F-terminated m-HfO2(-111) (18.3 F nm⁻²), O atom (bonded to Ru, and to Hf of the surface) of intact adsorbed RuO4, adsorbate coverage of 0.76 per nm² / r²SCAN on r²SCAN+rVV10 geometries (remark: the surface is metastable, as it has a lower form; a bond of the surface opens) / Bader charge of O (ground state): -0.74 e
amorphous Al2O3 surface at a coverage of 7.2 OH per nm², surface O atom (bonded to 2 Al, and to Al of the adsorbate; accepting an H bond from O; 1.3 Å below the adsorbate-free surface's top heavy atom) beside reacted Al(NMe2)3 (turned into C6H19AlN3 (with H from the slab, on Al and O)), adsorbate coverage of 0.90 per nm² / r²SCAN on r²SCAN+rVV10 geometries (remark: one small patch, and a learned potential made the glass; the surface is metastable, as it has a lower form; other products may be lower) / Bader charge of O (ground state): -1.64 e / Bader charge of O (with the core hole, counting its charge): -0.94 e
hydroxylated monoclinic ZrO2(-111) surface (4.5 bridging OH/nm²), surface O atom (bonded to H and Zr, and to Cl of the adsorbate; 0.8 Å above the adsorbate-free surface's top heavy atom) beside reacted ClF3 (split into ClF (on O) and 2 × F (on Zr)), adsorbate coverage of 0.75 per nm² / r²SCAN on r²SCAN+rVV10 geometries (remark: other products may be lower) / Bader charge of O (ground state): -0.96 e
alpha-quartz SiO2, C-Ge pair (C_Si–Ge_Si), charge state 0 / r2SCAN / Bader charge of O (one atom 4.3 Å from the defect's centre): -1.63 e / Bader charge of Si (one atom 4.4 Å from the defect's centre): 3.25 e
monoclinic Ga2O3, C-Ga pair (C_O–Ga_i), charge +3, on the Ga site with 4 O at 1.84 to 1.87 Å and the O site with 3 Ga at 1.84 to 1.94 Å, atom: O with 1 C at 1.56 Å and 3 Ga at 1.98 to 2.17 Å, 1.6 Å from the defect / r2SCAN / Bader charge of O (ground state): -1.16 e / change in the Bader charge of O (from the perfect crystal): 0.14 e
clean amorphous InGaZnO4, O atom (bonded to C) of intact adsorbed CoCp(CO)2, adsorbate coverage of 0.86 per nm² / r²SCAN on r²SCAN+rVV10 geometries (remark: one small patch, and a learned potential made the glass; a bond of the surface opens) / Bader charge of O (ground state): -1.14 e / Bader charge of O (with the core hole, counting its charge): -0.68 e / adsorbate's gain of Bader electrons with the core hole (which overstates the charge transfer): 0.25
bare (111)-oriented rhodium surface, O atom (in CO; bonded to C) of reacted COS (split into CO (on Rh) and S (on Rh)), adsorbate coverage of 1.01 per nm² / r²SCAN on r²SCAN+rVV10 geometries (remark: other products may be lower) / Bader charge of O (ground state): -1.10 e / Bader charge of O (with the core hole, counting its charge): -0.72 e / adsorbate's gain of Bader electrons with the core hole (which overstates the charge transfer): 0.87
V (Im-3m), O trapped at a vacancy, O next to 5 V / r2SCAN (remark: run without spin, though r2SCAN would give the crystal moments) / Bader charge of O: -1.32 e / Bader volume of O: 9.3 Å³
c-In2O3, Sc-for-In substitution (Sc_In), defect charge 0, In site with CN = 6, host d(In–O) = 2.13–2.23 Å / r2SCAN / Bader charge of O (mean over 4 atoms 2.1 Å from the defect's centre): -1.31 e / Bader charge of O (mean over 2 atoms 2.2 Å from the defect's centre): -1.31 e / Bader charge of In (mean over 2 atoms 3.3 Å from the defect's centre): 1.94 e / Bader charge of In (mean over 4 atoms 3.4 Å from the defect's centre): 1.93 e / Bader charge of O (mean over 2 atoms 3.8 Å from the defect's centre): -1.29 e / Bader charge of In (one atom 3.8 Å from the defect's centre): 1.94 e
anatase TiO2 (I41/amd), F on O's site next to N on O's site, charge 0 / r2SCAN / Bader charge of O (one atom 4.8 Å from the defect's centre): -1.15 e / Bader charge of O (one atom 4.9 Å from the defect's centre): -1.16 e